Computed values

| formula | system | theory | remark | result |
|---|---|---|---|---|
| β-Si3N4(0001) surface with 6.0 NH2 groups and 6.0 NH groups per nm² | etch step (*N)2(*NH)Sn(NH2) + HCl(g) → (*N)2(*NH)SnCl + NH3(g) (HCl replacing NH2; Sn in place of the reacting Si atom), 1.50 nm² cell | HSE06-D3(BJ)//r²SCAN+rVV10 | the saddle covers only a later part of the step | calculated gap of the thin slab with its surface states (at the transition state) 3.11 eV |
| Si(111), with one H on each top Si atom | reaction Si-H* + AlCl3 → Si-AlCl2* + HCl (ligand exchange on a hydrogen-ended surface), 1.15 nm² cell | HSE06-D3(BJ)//r²SCAN+rVV10 | its k-points omit Γ, so the gap may be too wide | calculated gap of the thin slab with its surface states (before the step) 1.85 eV; highest occupied level of the slab (before the step, relative to vacuum) -5.27 eV; lowest unoccupied level of the slab (before the step, relative to vacuum) -3.42 eV; calculated gap of the thin slab with its surface states (at the transition state) 1.84 eV; calculated gap of the thin slab with its surface states (after the step, with any gaseous product gone) 1.85 eV; highest occupied level of the slab (after the step, with any gaseous product gone, relative to vacuum) -5.71 eV |
| dimerized Si0.5Ge0.5(100)-(2×1) with all dimer atoms singly capped by hydrogen | etch step (*Ge)(*Si)Si(OH)2 + H2O(g) → (*Si)Si(OH)3 + *GeH (H2O breaking the Si-Ge back bond; once the site has reacted with 1 H2O), at the Si that starts bonded to O at 1.64, O at 1.65, Si at 2.36 and Ge at 2.40 Å, whose 2.40 Å bond breaks, 1.22 nm² cell | HSE06-D3(BJ)//r²SCAN+rVV10 | its k-points omit Γ, so the gap may be too wide; one random arrangement of the alloy | calculated gap of the thin slab with its surface states (before the step) 2.10 eV; highest occupied level of the slab (before the step, relative to vacuum) -5.20 eV; lowest unoccupied level of the slab (before the step, relative to vacuum) -3.09 eV; calculated gap of the thin slab with its surface states (at the transition state) 1.80 eV; calculated gap of the thin slab with its surface states (with the products adsorbed) 2.19 eV |
| a-SiO2 surface with OH coverage of 4.1 nm⁻² | etch step (*O)3SiF + COF2(g) → (*O)2SiF2 + *OCOF (COF2 breaking the Si-O back bond), at the Si that starts bonded to F at 1.58, O at 1.60, O at 1.61 and O at 1.63 Å, whose 1.63 Å bond breaks, 1.45 nm² cell | r²SCAN+rVV10 | one patch of a glass that a learned potential made; one site of one small amorphous model; the reference surface relaxed to a lower form; the surface is metastable, as it has a lower form | calculated gap of the thin slab with its surface states (before the step) 6.21 eV; calculated gap of the thin slab with its surface states (at the transition state) 6.37 eV; calculated gap of the thin slab with its surface states (with the products adsorbed) 6.23 eV |